Simulation summary

CuAs$_2$O$_6$ (space group C2/m) | Boltzmann equation in the hybrid HSE06 | relative coherence contribution to the lattice thermal conductivity at 300 K (BTE, HSE06) 2.00 % | mean relative phonon linewidth at 300 K (HSE06) 1.1 %
ErFe2Co2B (space group Cmm2) | r²SCAN+DMFT at 600 K with a fixed double counting, paramagnetic, with an assumed rate for phonons | ρ(T = 600 K) calculated within DMFT 103 μΩ cm
AlRu$_2$Sc (space group P4/mmm), (112) surface | r²SCAN | surface formation energy 2.2 J m⁻²
Ti3Si4 (space group Cmcm) | r²SCAN | photon-energy span of the hyperbolic band 0.00 eV | CIELAB chroma 4 | lightness index L* 77 | CIE a* 2 | b* value 3 | smallest principal value of ħω_p 2.19 eV
LuWO4 (space group P2/c) | r²SCANh | maximum local magnetic moment 0.37 μ_B | saturation magnetic polarisation J$_s$ 0.00 T | ferromagnetic stabilization energy relative to the lowest competing magnetic order -6 meV per magnetic atom
Mo$_3$B$_4$ (space group Immm) | r²SCAN | room-temperature resistivity 24 μΩ cm
ruthenium oxide (RuO$_2$) (space group I4$_1$/amd) | r²SCAN | magnetic moment 0.0 μB per atom
Os2Ge3 (space group P-4c2) | r²SCAN | density ρ 12.82 g/cm^3 | energy relative to competing phases 11 meV/atom | cohesion energy 5.62 eV/atom; vs experimental value: Os2Ge3 (orthorhombic, Ru2Si3 type, Pbcn): density 12.82 g/cm³
ZnPd$_2$ (space group Pnma), spin-orbit: if heavy | r²SCAN | 300 K resistivity of 8-nm-wide square nanowires from r2SCAN, corrected for spin-orbit interaction where applicable 12.5 μΩ cm
Cu$_3$Ir (space group R$\bar{3}$m) | r²SCAN | compression modulus 209 GPa
Au$_3$Ag$_2$Mg (space group Cmmm) | r²SCAN | modulus of rigidity (G) 29 GPa | elastic modulus 79 GPa
defect chalcopyrite In$_2$HgTe$_4$ | r²SCAN | density ρ 6.15 g/cm^3 | energy relative to competing phases -16 meV/atom | cohesion energy 2.46 eV/atom; vs experimental value: density 6.595 g/cm³ (tetragonal, chalcopyrite type, calculated from lattice parameters)
In$_3$Nb$_{13}$ (space group Fm$\bar{3}$), (311) surface | r²SCAN | surface formation energy 2.2 J m⁻²
AlHg$_2$CuTe$_4$ (space group I$\bar{4}$), temperature: 300, grain: 20 | PBEsol (remark: without scattering by electrons) | κ$_L$ in the highest-conductivity direction (BTE, PBEsol, 300 K) 1.75 W m-1 K-1 | average lattice thermal conductivity of the isotopically pure crystal at 300 K (BTE, PBEsol) 1.68 W m-1 K-1 | PBEsol lattice thermal conductivity κ$_a$ at T = 300 K from the Peierls–Boltzmann equation 1.64 W m-1 K-1 | κ$_{ph}$,b (300 K, PBEsol BTE) 1.64 W m-1 K-1 | κ$_L$ along the c axis at 300 K from the phonon BTE with PBEsol 1.75 W m-1 K-1
α-niobium(IV) oxide (space group I4$_1$/a), (110) surface | r²SCAN | surface formation energy 1.2 J m⁻²
Heusler Rh2MnSn (space group Fm-3m) | r²SCAN | heat of formation -0.6 eV/atom
ordered Mg$_{0.75}$Zn$_{0.25}$S (space group Pmn2$_1$), temperature: 900, bands: hse06, carriers: electrons, doping: 19 | r²SCAN's bands fitted to HSE06's (with spin-orbit coupling) | energy gap E$_g$ of the band structure used, at the HSE06+SOC level 4.27 eV
NbTaC$_2$ (space group R$\bar{3}$m) | Eliashberg theory (on r²SCAN's linear response, with PBEsol's spin-orbit correction) | γ (r2SCAN, with SOC correction if any) 5.80 mJ/(mol K²) | anisotropic Eliashberg Tc with the r2SCAN functional (incl. SOC correction, if any) 13.2 K | total EPC strength 0.93 | T$_c$ (iso. Eliashberg, r2SCAN, incl. any SOC correction) 12.8 K | relative width of the superconducting gap distribution on the Fermi surface in r2SCAN, with any spin-orbit coupling correction 27 % | intrinsic London penetration depth from r²SCAN, with any correction for spin-orbit coupling 38 nm
In$_2$SiTe (space group I$\bar{4}$2d) | r²SCAN+rVV10 | theoretical E$_g$ 0.8 eV
Zr2Se2S (space group C2/m) | r²SCAN | magnetic moment 0.0 μB per atom
MoLu$_2$O$_6$ (space group C2/c) | r²SCAN | compression modulus 138 GPa
PtCa$_2$Ge$_3$ (space group P6/mmm), spin-orbit: if heavy | the Boltzmann equation for a metal (on r²SCAN's electron-phonon coupling, with PBEsol's spin-orbit correction) | electron-phonon resistivity ρ$_e$-ph at T = 300 K 41.92 μΩ cm | phonon-limited resistivity at 300 K along the most conductive direction (r2SCAN, with any spin-orbit correction) 32.68 μΩ cm | ratio of worst-direction to best-direction resistivity in r2SCAN, after any SOC correction 1.49 | r2SCAN electron mean free path at 300 K, including any spin-orbit correction 9.6 nm | Drude relaxation time at 300 K (r2SCAN, with any spin-orbit correction) 13.3 fs | 300 K resistivity of 8-nm-wide square nanowires from r2SCAN, corrected for spin-orbit interaction where applicable 47.1 μΩ cm
Ta6Nb5 (space group C2/m), (112) surface | r²SCAN+rVV10 | surface formation energy 2.7 J m⁻²
FeB-type MnB (space group Pnma) | r²SCAN | maximum local magnetic moment 2.15 μ_B | saturation magnetic polarisation J$_s$ 1.46 T | magnitude of the spin polarization at the Fermi level 27 % | ferromagnetic stabilization energy relative to the lowest competing magnetic order 114 meV per magnetic atom; vs experimental value: saturation moment per atom 0.96 μB (extrapolated to 0 K)